First-principles data

Crystal; Space group; System; Functional; Result
AgGaGeSiP4; #82; (1 0 0) surface; r2SCAN+rVV10; specific surface energy 0.9 J/m^2
PtSi3P4; #121; -; r²SCAN; "shear modulus 58 GPa; Young's modulus 149 GPa"
NiGe2O5; #146; -; r2SCAN+U; density ρ 4.98 g/cc
C4H11NBr2; #62; -; r2SCAN+rVV10; "shear modulus 7 GPa; Young's modulus 17 GPa"
ScCu3Ga2; #164; -; r²SCAN; "shear modulus 40 GPa; Young's modulus 106 GPa"
LaPaO4; #166; -; r²SCAN; "shear modulus 80 GPa; Young's modulus 210 GPa"
SrGd2ThAs4; #13; (1 0 -1) surface; r²SCAN; specific surface energy 0.7 J/m^2
LiTaIrAl; #216; temperature: 300; Boltzmann equation in r2SCAN; "mean phonon thermal conductivity at room temperature calculated with the r2SCAN functional 37.2 W/m-K; r2SCAN BTE phonon thermal conductivity κ_ph in the direction of poorest heat conduction at room temperature 37.19 W/m-K; lattice thermal conductivity anisotropy ratio κ_max/κ_min at room temperature (BTE, r2SCAN) 1.00; average frequency-normalised phonon linewidth at room temperature (Boltzmann transport, r2SCAN) 0.39 %; relative coherence contribution to the lattice thermal conductivity at room temperature (BTE, r2SCAN) 0.62 %"
Sc2NS; Fd-3m; -; r²SCAN; net spin moment 0.0 Bohr magnetons per atom
Be19CrO20; #131; -; r2SCAN+U; net spin moment 0.0 Bohr magnetons per atom
lithium niobite; #194; -; r²SCAN; "r2SCAN phonon thermal conductivity in the a direction at room temperature from Boltzmann transport theory 27.82 W/m-K; κ_lat,b (300 K, BTE, r2SCAN) 27.82 W/m-K; phonon thermal conductivity along the c axis at room temperature from r2SCAN Boltzmann transport calculations 5.34 W/m-K; r2SCAN BTE mean free path Λ_50 at 50% thermal conductivity accumulation at room temperature 21.5 nm; isotopically pure average lattice thermal conductivity at room temperature (r2SCAN, BTE) 20.63 W/m-K; Γ_4ph/Γ_total of heat-carrying phonons at room temperature (r2SCAN, BTE) 15.0 %"
Rb2MgSnTe4; #121; -; HSE; calculated minimum direct band gap 1.97 eV